{"compound": "ilmenite-type zinc metagermanate", "system": "Sn substitutional on Zn, 1 in 8", "method": "LDA", "remark": "doubtful: it includes the strain energy of another functional's geometry", "substitution energy E_sub [eV]": 2.41}
{"compound": "Sc₄Pt₂Zn", "space_group": "R3̄m, no. 166", "system": "Zr substitutional on Sc (11-fold site), 1 in 16", "method": "BEEF-vdW", "substitution energy E_sub [eV]": 0.61}
{"compound": "Cd₇SSe₂Te₄", "space_group": "Cm, no. 8", "system": "In substitutional on Cd (site 4 of 7), 1 in 14", "method": "r²SCAN", "substitution energy E_sub [eV]": 0.85}
{"compound": "Sc5Pt4Zn", "space_group": "P4/mmm", "system": "Pd substituting for Pt (next to 5 Pt, 8 Sc and 1 Zn), 1 in 16", "method": "MACE-MPA-0 (machine-learned potential)", "substitution energy E_sub [eV]": 0.61}
{"compound": "CdZn5S5Se", "space_group": "Cm", "system": "Cl substituting for S (site 1 of 5), 1 in 15", "method": "LDA", "remark": "doubtful: it includes the strain energy of another functional's geometry", "substitution energy E_sub [eV]": 1.06}
{"compound": "GaAl₅P₆", "space_group": "P4̄m2, no. 115", "system": "Ge substitutional on Al (site 3 of 3), 1 in 20", "method": "PET-OMat-S (machine-learned potential)", "substitution energy E_sub [eV]": 1.39}
{"compound": "In4Ga3P3Sb4", "space_group": "P1", "system": "Al substituting for In (site 2 of 4), 1 in 8", "method": "PBEsol", "substitution energy E_sub [eV]": -0.24}
{"compound": "rhombohedral barium bismuth oxide", "system": "Ir substitutional on Bi (site 2 of 2), 1 in 8", "method": "r²SCAN", "substitution energy E_sub [eV]": 1.01}